Cu2GaBS4 in #82 (uniaxial strain ∥ [100]: +1.5%) was studied in PET-OMAD-S+D3(BJ) (machine-learned potential), where its strain energy equals 0.862 meV/atom and its σ (uniaxial, tension positive) equals 1.220 GPa.
Within SevenNet-l3i5+D3(BJ) (machine-learned potential), Hg2Zn3Se4Te in R3m (-1% biaxial strain in the (0001) plane) is found to have a strain energy of 1.437 meV/atom and a half-trace of the in-plane stress tensor (compression negative) of -0.879 GPa.
Within SevenNet-0 (machine-learned potential), KNa2TlBrCl3 in #6 ((001) plane strained biaxially by -1.5%) is found to have a strain energy of 1.143 meV/atom and a half-trace of the in-plane stress tensor (compression negative) of -0.425 GPa.
Within DFT-r2SCAN, Na2PbI4 in Cmmm (-1.2% biaxial strain in the (001) plane) is found to have a strain energy of 0.834 meV/atom and a half-trace of the in-plane stress tensor (compression negative) of -0.290 GPa.
CdS in R3m (+0.75% biaxial strain in the (0001) plane) was studied in DFT-r2SCAN, where its strain energy equals 0.845 meV/atom and its half-trace of the in-plane stress tensor (compression negative) equals 0.706 GPa.
Within PET-MAD-S 1.6 (machine-learned potential), Ga3AlP2As2 in R3m (+1% biaxial strain in the (11-20) plane) is found to have a strain energy of 2.133 meV/atom and a half-trace of the in-plane stress tensor (compression negative) of 1.545 GPa.
MgZn4Se2Te3 in #160 (uniaxial strain ∥ [1-100]: -2%) was studied in SevenNet-l3i5 (machine-learned potential), where its strain energy equals 1.788 meV/atom and its σ (uniaxial, tension positive) equals -0.990 GPa.
Within DFT-r2SCAN, Li2TlPO4 in I-42m (-1.5% uniaxial strain along [100], other dimensions held) is found to have a strain energy of 0.878 meV/atom and a σ (uniaxial, tension positive) of -1.532 GPa.
MgZn3S2Se2 in #160 (uniaxial strain ∥ [0001]: +1%) was studied in DFT-PBEsol, where its strain energy equals 0.678 meV/atom and its σ (uniaxial, tension positive) equals 1.012 GPa.
the magnesium bismuth telluride MgBi2Te4 in #166 (applied [0001]–[1-100] shear of +3.6%) was studied in r2SCAN+D3(BJ), where its strain energy equals 2.800 meV/atom and its τ_shear equals 0.792 GPa.
Within DFT-r2SCAN, the indium scandium aluminum nitride InScAl3N5 in #160 (uniaxial strain ∥ [0001]: -1.2%) is found to have a strain energy of 1.870 meV/atom and a σ (uniaxial, tension positive) of -4.079 GPa.
CaO2 in Immm (-2.25% biaxial strain in the (100) plane) was studied in SCAN, where its strain energy equals 8.609 meV/atom and its half-trace of the in-plane stress tensor (compression negative) equals -4.531 GPa.